Calculated properties

crystal, symmetry, case, method, remark, mean electron mass [electron masses], lab value
PbMgF4, Pmn21, -, LDA, -, 1.27, -
ZrTiO4, P21, -, PBEsol, doubtful, 3.94, -
SbAlO3, P4mm, at 1 GPa, LDA, -, 0.32, -
bixbyite Al2O3, Ia-3, -, LDA, -, 0.38, -
BC8 C, -, -, rSCAN, -, 0.41, "C (diamond, Fd-3m): electron mass 0.386 m_e (single crystal, conductivity, time-resolved cyclotron resonance)"
RbInClBr, P4mm, -, PBE, -, 0.32, -
tetragonal Hf1 O6 Pb1 Sr2, P4/mmm, -, PBEsol, -, 0.22, -
rhombohedral O6 Pb2 Sn1 Ti1, R3m, -, PBE, -, 0.96, -
rhombohedral ordered Cd0.2Mg0.8S0.6Se0.4, R3m, -, r2SCAN+rVV10, -, 0.25, -
cubic Li8 O1 Se3, Pm-3m, -, PBE, -, 0.42, -
trigonal Cd2 Mg1 Se6 Zn3, P31m, "ε = +2.4% along [1-100], all other strain components zero", PBEsol, -, 0.10, -
orthorhombic N2 O1 Ti2, Cmc2_1, -1% (100) biaxial strain, PBEsol, -, 0.95, -